## ZrMgNa2SeS3 (C2/m, monoclinic), C2/m configuration, 44% heteroatomic pairs
PBEsol results
average volume per atom: 20 Å³/atom

## NbV2Ge (Ama2)
r2SCAN results
average volume per atom: 15 Å³/atom

## ZnUSr2O6 (Fm-3m, cubic)
PBEsol results
average volume per atom: 14 Å³/atom

## NiCuLaGe2 (I-4m2, tetragonal)
MACE-MPA-0 (machine-learned potential) results
average volume per atom: 18 Å³/atom